Crystal	Space group	System	Method	Remark	Result
clean Al(111) surface	-	band of the bend of CH bonded to two C and Ru (mixed with the bend of CH bonded to two C; the 2nd highest in wavenumber of 6 such; one mode per cell) at the reacting site after the step RuCp2 → Ru(C5H5)* + C5H5*, cell covering 1.1 square nanometres	rev-vdW-DF2	such values missed their lab check in r2SCAN+rVV10; the product may have lower forms	harmonic frequency 1238 cm⁻¹
HfZrO$_{4}$ (HZO)	Pc	(Sr$_{\mathrm{Hf}}$ + Si$_{\mathrm{Hf}}$) complex, polar orthorhombic phase, Hf and Zr in alternate (001) planes, charge -2, C1 symmetry, local vibrational mode: the highest of 3	RPBE at r2SCAN's lattice	its lab check passed, but had no case like this	harmonic vibrational frequency 854 cm⁻¹
zinc-blende ZnS	-	(H$_{\mathrm{i}}$ + Al$_{\mathrm{Zn}}$) complex, charge 0, C3v symmetry, local vibrational mode: the 4th highest of 5, in a phonon gap	r²SCAN	its lab check passed, but had no case like this	harmonic vibrational frequency 241 cm⁻¹; ω$_{harm}$ (³²S → ³⁴S, one atom 2.58 Å from the defect Al) 239 cm⁻¹
clean Mo(110) surface	-	band of the antisymmetric N-C stretch of CH bonded to two C and N (mixed with the rock of CH3 bonded to C; C-C stretch of CH3 bonded to C; one mode per cell) at the reacting site after the step SiH3(NiPr2) → SiH3* + NiPr2*, cell covering 1.1 square nanometres	PBEsol	such values missed their lab check in r2SCAN+rVV10; the product may have lower forms	harmonic frequency 931 cm⁻¹